Within r2SCAN, the fluorine-hydrogen pair (F_N–H_i) in GaN (charge +1, C1 symmetry, local vibrational mode: the 2nd highest of 4) is found to have a harmonic frequency shift on replacing the defect's hydrogen with deuterium of -272.3 cm-1 and a harmonic isotopic frequency ratio ω_H/ωD (D substituted for the H atom of the defect) of 1.349.
Within r2SCAN, the tellurium-oxygen pair (Te_Si–O_i) in Si (charge +1, Cs symmetry, local vibrational mode: the 2nd highest of 2, mostly of atoms other than the defect's O) is found to have an isotopic shift in harmonic frequency when the defect's ¹⁶O is replaced by ¹⁸O of -1.9 cm-1.
C on Si's site next to Ge on Si's site in β-Si3N4 (space group P63/m) (charge 0, Cs symmetry, local vibrational mode: the 4th highest of 4, in a phonon gap) was studied in r2SCAN (remark: its lab check passed, but had no case like this; may lie within the host's longitudinal optical band), where its harmonic isotope shift ν(¹³C) − ν(¹²C) for substitution of the defect C atom equals -8.6 cm-1.
Within r2SCAN, the magnesium-hydrogen pair (Mg_Al–H_i) in α-Al2O3 (space group R-3c, no. 167) (charge 0, C1 symmetry, local vibrational mode: the 3rd highest of 3, a bend or wag of H across its bond to O) is found to have a harmonic isotopic shift on replacing ¹⁶O with ¹⁸O at a site 1.00 Å from the defect's H of -4.5 cm-1.
The vacancy-hydrogen pair (V_Si–H_i) in 4H-SiC (space group P6_3mc, no. 186) (4H polytype, charge -2, C1 but nearly Cs symmetry, local vibrational mode: the 3rd highest of 3, a bend or wag of H across its bond to C) was studied in r2SCAN (remark: may lie within the host's longitudinal optical band), where its change in harmonic vibrational frequency when carbon-13 replaces one carbon-12 atom 1.10 Å from the defect's hydrogen equals -9.9 cm-1.
Within r2SCAN, Sc on Hf's site next to interstitial H in HfZrO4 (space group Pc) (polar orthorhombic phase, Hf and Zr in alternate (001) planes, charge -2, C1 symmetry, local vibrational mode: the 3rd highest of 3) is found to have a harmonic frequency shift on replacing the defect's hydrogen with deuterium of -266.5 cm-1 and a harmonic isotopic frequency ratio ω_H/ωD (D substituted for the H atom of the defect) of 1.324.
The carbon-sulfur pair (CSi–SO) in α-quartz SiO2 (charge 0, C1 symmetry, local vibrational mode: the highest of 3, in a phonon gap) was studied in r2SCAN (remark: its lab check passed, but had no case like this), where its harmonic isotope shift ν(¹³C) − ν(¹²C) for substitution of the defect C atom equals -14.6 cm-1.
The tin-hydrogen pair (Sn_Zn–H_i) in ZnO (charge +1, Cs symmetry, local vibrational mode: the 4th highest of 4, mostly of atoms other than the defect's H, in a phonon gap) was studied in r2SCAN (remark: its lab check passed, but had no case like this), where its harmonic frequency shift on replacing the defect's hydrogen with deuterium equals -5.9 cm-1, its harmonic isotopic frequency ratio ω_H/ωD (D substituted for the H atom of the defect) equals 1.018 and its harmonic isotopic shift on replacing ¹⁶O with ¹⁸O at a site 0.97 Å from the defect's H equals -12.4 cm-1.